First-principles data

We ran DFT-HSE06 on Li in an interstitial position in hafnium oxide (HfO2) in P42/nmc, No. 137 (using elemental reference phases for the atomic chemical potentials) (remark: a lower state may be missing; not checked against measurements) and found that its formation energy ΔEf with the Fermi level at the center of the bandgap is -0.49 eV, its thermodynamically stable charge state at EF = E_VBM + Eg/2 is 1 e and its E_f(q = +1, EF = E_VBM) is -3.65 eV.
We ran PBE0-D3(BJ) on gaseous Cu(hfac)(py) (hfac: hexafluoroacetylacetonato, py: pyridine) and found that its total dipole moment is 8.64 D, its energy of the highest-lying occupied molecular orbital is -6.00 eV, its computed E_gap (HOMO-LUMO) is 3.85 eV, its vibrational zero-point energy is 415.7 kJ mol⁻¹, its S°_298 is 595 J/(mol K) and its harmonic wavenumber of the most intense infrared absorption is 1183 cm-1.